Within HSE06, CuSiAsSe (R3m) (remark: doubtful) is found to have a calculated energy band gap of 0.2 eV. Within HSE12, Ti2CSi MAX phase is found to have a calculated energy band gap of 0.0 eV. AgCuCdSnSeS3 (P1) (-3% biaxial strain in the (010) plane) was studied in PBEsol (remark: without LO-TO splitting), where its ω_max(Γ) equals 321 cm⁻¹. Ba2LaTaO6 (C2/m, No. 12) (at 2.5 GPa) was studied in r2SCAN (remark: without LO-TO splitting), where its ω_max(Γ) equals 799 cm⁻¹. Zr4N3 (Cmmm, No. 65) (on the lattice of Ti4N3) was studied in r2SCAN, where its average distance from each atom to its closest neighbor equals 2.107 Å and its mean distance between the Zr site and its first-shell neighbors equals 2.111 Å. Within PBEsol, Mg3IrGa3Ge2 (P-62m, No. 189) is found to have a bulk modulus B0 of 81 GPa. Within r2SCAN, CrNi5 (P4/mmm, No. 123) is found to have a calculated energy band gap of 0.0 eV. Within PBEsol, Pb3SnS4 (R-3m, No. 166) (-1.2% biaxial strain in the (0001) plane) is found to have a volume of 25 Å3/atom. SrCaNI (R-3m, No. 166) was studied in LDA, where its formation enthalpy equals -1.7 eV per atom. BaBi2Al2O7 (R32, No. 155) (-1.5% biaxial strain in the (0001) plane) was studied in HSE06, where its calculated energy band gap equals 4.6 eV. Within r2SCAN+rVV10, ScInSb2S6 (R3m, No. 160) (+1.5% biaxial strain in the (0001) plane) is found to have a calculated energy band gap of 0.9 eV. Within LDA, AlBN2 (Pmn21) (-1.5% biaxial strain in the (001) plane) is found to have a calculated minimum vertical band gap of 4.798 eV.